First-principles data

Compound; Symmetry; Case; Method; Remark; Isotropic ¹¹B hyperfine coupling a [MHz]; Axial ¹¹B hyperfine coupling b (A∥ = a + 2b) [MHz]
h-BN; P63/mmc; O on N's site next to a vacancy of B, at the measured lattice, charge 0, spin 1, about C2v symmetry, nucleus: B with 3 N at 1.40 to 1.46 Å, 1.4 Å from the atom with the most spin, mean of 2 alike; r2SCAN on HSE06 geometries; in a test radical the isotropic part was over 25% off the all-electron value; -9.75; 3.49